First-principles data

- Ag2ZrS3 in #12: HSEsol calculated minimum direct band gap 1.59 eV, density 5.75 g/cm3, ΔE vs. competing phases 64 meV atom⁻¹
- GdBrF in #160: r2SCAN+rVV10 average volume per atom 22.0 Å³ per atom